DFT results

Compound & Case & Functional & Remark & Franck–Condon (vertical) transition level from charge -2 to -1, above E$_v$ of a-In$_2$O$_3$ [eV] & Structural relaxation energy after vertical charging, q = -2 to q = -1 [eV] & Mass-weighted distortion ΔQ (-1/-2) [amu^½ Å] \\
\hline
interstitial O near the a-HfO$_2$/a-In$_2$O$_3$ interface & 0.0 Å into the amorphous HfO2 from interface 1, bonded to 1 Hf + 2 O at charge +2, bonded to 2 Hf + 1 In at charge -2 & HSE & one site in one model; a metastable level; not converged with the cell's size; this method missed its lab check; includes rebonding & 0.23 & 1.15 & 9.8 \\